Computed values

formula  space group  case  theory  volume [Å3/atom]
Zr4Hf3N7  C2/m  +2% biaxial strain in the (001) plane  DFT-r2SCAN  12.1